Calculated properties

- tetragonal Ba2Ag4SnBi3 (space group P-4m2, #115): r2SCAN+rVV10 heat of formation -0.46 eV/atom